First-principles data

formula, system, method, remark, result
"Si(100)-(2×1), with one H on each dimer atom", "one impact of a neutral 5 eV H atom, incident along the normal, aimed at a point 0.1 Å from the highest Si atom, on a line that passes 0.58 Å from H 1.4 Å above the top and 0.10 Å from Si at the top, slab at 0 K, depths below the host's highest atom, negative above it", r²SCAN molecular dynamics, "the total energy wasn't well conserved; one trajectory, not a mean", kinetic energy of the impinging particle at a simulation time of 11.9 fs 1.35 eV; kinetic energy of the impinging particle at a simulation time of 14.9 fs 2.74 eV; kinetic energy of the impinging particle at a simulation time of 22 fs 1.51 eV; kinetic energy of the impinging particle at a simulation time of 29.4 fs 1.56 eV; kinetic energy of the impinging particle at a simulation time of 36.9 fs 1.55 eV; kinetic energy of the impinging particle at a simulation time of 44.8 fs 1.53 eV
clean m-HfO2(-111), "one impact of a neutral 50 eV Ne atom, incident at 90° to the surface plane, undeflected path 0.80 Å from O and 1.59 Å from Hf, respectively 1.2 and 1.2 Å beneath the highest host atom, depth positive below that atom, target temperature 0 K", r²SCAN molecular dynamics, "one trajectory, not a mean", kinetic energy of the impinging particle at a simulation time of 0.6 fs 50.02 eV; kinetic energy of the impinging particle at a simulation time of 3.6 fs 50.01 eV; kinetic energy of the impinging particle at a simulation time of 6.5 fs 49.80 eV; kinetic energy of the impinging particle at a simulation time of 9.5 fs 47.86 eV; kinetic energy of the impinging particle at a simulation time of 12.7 fs 36.14 eV; kinetic energy of the impinging particle at a simulation time of 14.1 fs 27.40 eV
"initially bare Cu(111), after adding 9.1 Cl per nm²", "one impact of a neutral 35 eV Ar atom, incident along the normal, on a line that passes 0.84 Å from Cl 1.6 Å above the top and 0.17 Å from Cu 0.4 Å below the top, slab at 0 K, depths below the host's highest atom, negative above it", r²SCAN molecular dynamics, "one trajectory, not a mean", kinetic energy of the impinging particle at a simulation time of 1 fs 35.01 eV; kinetic energy of the impinging particle at a simulation time of 6 fs 34.90 eV; kinetic energy of the impinging particle at a simulation time of 11 fs 34.01 eV; kinetic energy of the impinging particle at a simulation time of 16.2 fs 29.13 eV; kinetic energy of the impinging particle at a simulation time of 22.2 fs 17.81 eV; kinetic energy of the impinging particle at a simulation time of 29.8 fs 12.68 eV
"β-Si3N4(0001) with 6.0 NH2 and 6.0 NH per nm², after 4.0 exchanges per nm² of NH2 for F", "one impact of a neutral 25 eV Ar atom, incident along the normal, aimed at a point 0.1 Å from the highest Si atom, on a line that passes 0.54 Å from H 0.8 Å above the top and 0.95 Å from N at the top, slab at 0 K, depths below the host's highest atom, negative above it", r²SCAN molecular dynamics, "the total energy wasn't well conserved; one trajectory, not a mean", kinetic energy of the impinging particle at a simulation time of 45.4 fs 4.03 eV; kinetic energy of the impinging particle at a simulation time of 46.9 fs 3.28 eV; kinetic energy of the impinging particle at a simulation time of 86.9 fs 2.61 eV; kinetic energy of the impinging particle at a simulation time of 102.6 fs 3.53 eV; kinetic energy of the impinging particle at a simulation time of 117 fs 4.06 eV; kinetic energy of the impinging particle at a simulation time of 144 fs 4.16 eV
clean (110) surface of molybdenum, "one impact of a neutral 25 eV Cl atom, perpendicular incidence, nominal impact point 0.1 Å from the topmost Mo, incidence axis 0.10 Å from Mo in the top layer and 1.47 Å from Mo 2.1 Å below that layer, T_s = 0 K, depth zero at the host's topmost atom and increasing into the bulk", r²SCAN molecular dynamics, "one trajectory, not a mean", kinetic energy of the impinging particle at a simulation time of 38.1 fs 7.95 eV
SiO2 α-quartz (0001) with 9.7 Q2 (geminal) silanols per nm², "one impact of a neutral 50 eV Ar atom, incident along the normal, aimed at a point 0.1 Å from the highest Si atom, on a line that passes 1.36 Å from O at the top and 1.42 Å from O 0.2 Å below the top, slab at 0 K, at the moment of the greatest force on the projectile", r²SCAN molecular dynamics, "the total energy wasn't well conserved; one trajectory, not a mean", projectile KE 9.45 eV
(100) face of Si0.5Ge0.5 with a dimer reconstruction of 2×1 periodicity and one chemisorbed chlorine per dimer atom, "one impact of a neutral 35 eV Ar atom, θ_in = 0°, aimed 0.1 Å from the topmost atom, here Cl, along a line 0.10 Å from Cl 2.0 Å above the top and 0.75 Å from Ge in the top level, surface at 0 K, depth below the host's top atom, negative if above", r²SCAN molecular dynamics, "one trajectory, not a mean", kinetic energy of the impinging particle at a simulation time of 53.5 fs 1.55 eV; kinetic energy of the impinging particle at a simulation time of 75.4 fs 1.56 eV; kinetic energy of the impinging particle at a simulation time of 99.5 fs 1.55 eV; kinetic energy of the impinging particle at a simulation time of 123.8 fs 1.55 eV
clean (100) surface of tungsten, "one impact of a neutral 25 eV He atom, θ = 0° from the surface normal, impact parameter b = 1.45 Å (W, top layer) and 1.35 Å (W, depth 1.5 Å), T_slab = 0 K, depth = 0 at the topmost host atom, negative above", r²SCAN molecular dynamics, "the total energy wasn't well conserved; one trajectory, not a mean", kinetic energy of the impinging particle at a simulation time of 12.1 fs 18.32 eV; kinetic energy of the impinging particle at a simulation time of 14.4 fs 16.40 eV; kinetic energy of the impinging particle at a simulation time of 25.6 fs 4.95 eV; kinetic energy of the impinging particle at a simulation time of 56.6 fs 8.91 eV; kinetic energy of the impinging particle at a simulation time of 134.8 fs 3.77 eV; kinetic energy of the impinging particle at a simulation time of 258.9 fs 2.18 eV
bare MgO(100) slab, "one impact of a neutral 50 eV Ar atom, incident along the normal, aimed at a point 0.1 Å from the middle of the widest gap between the top atoms, on a line that passes 1.40 Å from O at the top and 1.45 Å from Mg at the top, slab at 0 K, depths below the host's highest atom, negative above it", r²SCAN molecular dynamics, "the total energy wasn't well conserved; one trajectory, not a mean", kinetic energy of the impinging particle at a simulation time of 0.8 fs 50.05 eV; kinetic energy of the impinging particle at a simulation time of 5 fs 50.05 eV; kinetic energy of the impinging particle at a simulation time of 9.2 fs 49.80 eV; kinetic energy of the impinging particle at a simulation time of 13.4 fs 48.02 eV; kinetic energy of the impinging particle at a simulation time of 17.8 fs 40.15 eV; kinetic energy of the impinging particle at a simulation time of 21.8 fs 26.45 eV
monolayer WSe2, "one impact of a neutral 35 eV Ar atom, at normal incidence, aiming point 0.1 Å from the center of the largest gap between surface atoms, line of incidence 1.81 and 1.94 Å from two surface Se atoms, substrate at 0 K, depths relative to the highest substrate atom, positive into the substrate", r²SCAN molecular dynamics, "one trajectory, not a mean", kinetic energy of the impinging particle at a simulation time of 28.4 fs 14.53 eV; kinetic energy of the impinging particle at a simulation time of 36.9 fs 10.38 eV; kinetic energy of the impinging particle at a simulation time of 83.9 fs 0.09 eV; kinetic energy of the impinging particle at a simulation time of 186 fs 4.21 eV; kinetic energy of the impinging particle at a simulation time of 237.3 fs 9.24 eV; kinetic energy of the impinging particle at a simulation time of 265.1 fs 10.48 eV